Simulation summary

When Y₅Ru₃ (C2/m) is calculated with r2SCAN, the heat of formation is -0.29 eV per atom.
We ran r²SCAN+rVV10 shifted to the HSE06 gap on Na2PHS4 (Pmn21) and found that its refractive index at 589 nm for light polarized along a is 2.01, its nb(589 nm) is 2.00 and its refractive index n in the crystallographic c direction at λ = 589 nm is 1.97.
When C₁₃H₁₃AgN₄O₃S (P1̄) is calculated with r²SCAN+rVV10, the elastic constant C24 is 0.8 GPa, the elastic constant C25 is 4.8 GPa, the elastic constant C26 is 2.8 GPa, the elastic constant C34 is -1.6 GPa, the elastic constant C35 is 12.7 GPa and the elastic constant C36 is 0.0 GPa.
When La6Au2NS (P21/c) is calculated with r²SCAN+rVV10, the 2p orbital population per N atom (occupied states) is 3.9, the occupied N 2p band center relative to the Fermi level is -3.06 eV, the 3p orbital population per S atom (occupied states) is 4.4 and the occupied S 3p band center relative to the Fermi level is -4.46 eV.
We ran r2SCAN on TiMn2Pt8 (C2/m) and found that its magnetic moment per atom is 0.00 Bohr magnetons per atom.
We ran r2SCAN on Pd₆PtIn₂ (Fmmm) and found that its heat of formation is -0.39 eV per atom.
We ran r²SCAN+rVV10 on Ag₃IrCl₇ (Cm) and found that its DOS at EF with SOC is 0.52 per eV per atom.
We ran r2SCAN on ordered NbCuGe₀.₅Si₀.₅ (P4mm) and found that its average atomic basin volume of niobium from Bader analysis is 15.1 Å³, its average atomic basin volume of copper from Bader analysis is 11.8 Å³, its average atomic basin volume of germanium from Bader analysis is 16.8 Å³ and its average atomic basin volume of silicon from Bader analysis is 15.3 Å³.
When GeVO₄ (I4₁md) is calculated with r²SCAN+U, the effective mass of electrons is 4.00 m0.
When Sr₂Pt₃Ge (R3̄m) is calculated with r2SCAN, the real part ε1 of the complex permittivity for 633 nm light is -8.4 and the imaginary dielectric function ε2(633 nm) is 14.
We ran r2SCAN on Nb4GaC2 (Cmcm) and found that its bare plasma frequency ωpl is 3.20 eV, its √⟨v_F²⟩ is 3.61 ×10⁵ m/s, its bulk resistivity × electron mean free path is 19.2 ×10⁻¹⁶ Ω m², its minimum plasma energy ħω_p is 2.48 eV, its largest principal plasma frequency is 3.79 eV and its resistivity × MFP along the best axis is 13.8 ×10⁻¹⁶ Ω m².
We ran r2SCAN on Al₆C₃N₂ (R3̄m) and found that its L* is 53, its CIELAB a* (+ red, − green) is 0.00, its CIE b* is -2 and its chroma C* is 2.
When CsNaBi (P1̄) is calculated with r²SCAN+rVV10, the heat of formation is -0.48 eV per atom.
We ran r²SCAN+rVV10 on C₈H₈Br₂CdN₂S₂ (P1̄) and found that its elastic constant C24 is -2.8 GPa, its elastic constant C25 is -1.6 GPa, its elastic constant C26 is -0.4 GPa, its elastic constant C34 is -1.5 GPa, its elastic constant C35 is -5.8 GPa and its elastic constant C36 is 0.0 GPa.
When La₂Ag₃AuZn₄ (P4̄m2) is calculated with r2SCAN, the main component Vzz of the EFG tensor at La is 1.90 ×10²¹ V/m², the La quadrupolar asymmetry parameter ηQ is 0.89, the size of the La NMR quadrupolar coupling CQ is 9.45 MHz and the max. NQR freq. (La) is 1.85 MHz.
When RbBa₂SbO₅ (Immm) is calculated with r2SCAN, the size of the Ba NMR quadrupolar coupling CQ is 57.4 MHz, the max. NQR freq. (Ba) is 32.2 MHz, the main component Vzz of the EFG tensor at Sb is 17.5 ×10²¹ V/m², the Sb quadrupolar asymmetry parameter ηQ is 0.29, the size of the Sb NMR quadrupolar coupling CQ is 229 MHz and the max. NQR freq. (Sb) is 67.7 MHz.
When ordered Hf₀.₂Zr₀.₆Ti₀.₂ (Cmcm) is calculated with r2SCAN, the heat of formation is 0.06 eV per atom.
When Tl₂Ag₂US₄ (C2/m) is calculated with r²SCAN shifted to the HSE06 gap, the refractive index n at 5° from [100] (λ = 589 nm) is 2.76, the RI at 589 nm (close to the ab-plane normal) is 2.96 and the nb(589 nm) is 2.98.
We ran r²SCAN+rVV10 on GeVTe4 (Cmc21) and found that its heat of formation is -0.23 eV per atom.
We ran r2SCAN on RbAgSe₃ (C2/c) and found that its r2SCAN Eg w/o SOC is 0.69 eV.
When SbS₂ (C2/m) is calculated with r²SCAN+rVV10, the bulk elastic modulus is 32 GPa.
When Fr₂PoBr₂Cl₄ (I4/mmm) is calculated with r²SCAN+rVV10 shifted to the HSE06 gap, the refractive index n (λ → ∞) is 2.00, the high-frequency dielectric constant ε∞ is 4.00, the refractive index at 589 nm is 2.09, the double refraction at long wavelengths is 0.114, the 589 nm birefringence is 0.157 and the V-number is 15.
We ran HSE06 on CaMo₆Te₆ (P6̄) and found that its calculated band-gap energy (incl. SOC) is 0.00 eV.
We ran r2SCAN on CsGeB₃O₇ (Pna2₁) and found that its mean net atomic charge of Cs from Bader analysis is 0.92 e, its mean net atomic charge of Ge from Bader analysis is 2.52 e, its mean net atomic charge of B from Bader analysis is 2.43 e and its mean net atomic charge of O from Bader analysis is -1.53 e.